Computed values

Formula	System	Method	Remark	Result
OH-terminated a-InGaZnO4, 6.9 OH/nm²	etch step HF(g) → F (on 1 Ga) + H (on 1 O) (HF splitting its H-F bond, starting over Ga and O), A = 1.16 nm² per surface cell	ωB97M-V//r²SCAN+rVV10	not checked against measurements; one patch of a glass that a learned potential made; other bonds change too; the surface is metastable, as it has a lower form	ΔE of the same dissociation (separated reactants → most stable product found, not necessarily bonded as written) -1.66 eV
bare monoclinic HfO2(001)	etch step *HfCl + HCl(g) → *HfCl-Cl + H (on 1 O) (HCl splitting its H-Cl bond; once the site has reacted with 1 HCl), 1.06 nm² cell	ωB97M-V//r²SCAN+rVV10	not checked against measurements; other bonds change too; the surface is metastable, as it has a lower form	ΔE of the same dissociation (separated reactants → most stable product found, not necessarily bonded as written) -1.57 eV
fluorinated wurtzite ZnO(0001), with 5.6 bridging F per nm²	etch step *ZnF + HF(g) → *ZnF-F + H (on 1 O) (HF splitting its H-F bond), site containing one O initially bound to Zn atoms 1.93, 1.93, 1.93 and 1.98 Å away, 1.08 nm² slab cell	RPBE//r²SCAN+rVV10	not checked against measurements; other bonds change too; the polar slab has an unscreened field	energy of the same dissociation (from the separated reactants to its lowest product found, which may be bonded otherwise than in the equation) -0.34 eV
hydroxylated anatase TiO2(001) with 4.7 terminal OH/nm²	etch step HF(g) → F (on 1 Ti) + H (on 1 O) (HF splitting its H-F bond, starting over Ti and O), A = 1.28 nm² per surface cell	HSE06-D3(BJ)//r²SCAN+rVV10	not checked against measurements; other bonds change too	ΔE of the same dissociation (separated reactants → most stable product found, not necessarily bonded as written) -0.59 eV